Calculated properties

With hybrid DFT (HSE06), we obtain for orthorhombic perovskite RbNbO3 (remark: without LO-TO splitting) a highest zone-center phonon frequency of 693 cm⁻¹. With r2SCAN+rVV10, we obtain for HfGe2O6 [R3] a formation energy of -2.43 eV per atom.